Simulation summary

Within r²SCAN+rVV10, an m-HfO2 (-111) slab in vacuum (P21/c, 5 cation layers) (with 6 adsorbed H2O per face in a 44 Å² surface unit cell) (remark: not checked against measurements) is found to have an energy relative to the bulk monoclinic (P21/c) phase and free H2O at 0 K of -256.5 meV per cation.
Within HSE06 on r²SCAN+rVV10 geometries, an isolated slab with 2 metal-atom layers built from bulk ferroelectric Pca21 Hf0.5Zr0.5O2 in the (100) orientation (polar axis along c, alternating Hf and Zr planes, 2 H2O adsorbed per 26 Å² surface cell on each side) (remark: not checked against measurements) is found to have an energy relative to the bulk monoclinic (P21/c) phase and free H2O at 0 K of 70.3 meV per cation and an energy of the crystal that it was cut from relative to the bulk monoclinic (P21/c) phase of 66.5 meV per cation.
Within one-shot HSE06 on r²SCAN+rVV10 orbitals and geometries, an m-ZrO2 (011) slab in vacuum (P21/c, 8 cation layers) (with 2 adsorbed H2O per face in a 38 Å² surface unit cell) (remark: not checked against measurements) is found to have an energy relative to the bulk monoclinic (P21/c) phase and free H2O at 0 K of 43.0 meV per cation.